Computed values

Q: What does r²SCAN on HSE06 geometries give for the Mn_Ga-Mg_Ga complex in hexagonal gallium mononitride (charge 0, spin 3/2, about Cs symmetry, nucleus: Ga with 4 N at 1.94 to 1.98 Å, 3.18 Å from the atom with the most spin, mean of 2 alike) (remark: the isotropic part lacks core polarization; in a test radical the isotropic part was over 25% off the all-electron value)?
A: The isotropic ⁶⁹Ga hyperfine coupling a is 35.1 MHz and the axial ⁶⁹Ga hyperfine coupling b (A∥ = a + 2b) is 2.10 MHz.

Task: estimate the r²SCAN on HSE06 geometries result for Sr on Ga's site in beta-Ga2O3 (C2/m) (charge 0, spin 1/2, on the Ga site with 6 O at a mean 2.00 Å, about C1 symmetry, nucleus: Ga with 6 O at 1.93 to 2.06 Å, 4.1 Å from the atom with the most spin) (remark: a lower, rearranged state exists; the isotropic part lacks core polarization; in a test radical the isotropic part was over 25% off the all-electron value).
Answer: isotropic ⁶⁹Ga hyperfine coupling a -32.8 MHz and axial ⁶⁹Ga hyperfine coupling b (A∥ = a + 2b) 1.92 MHz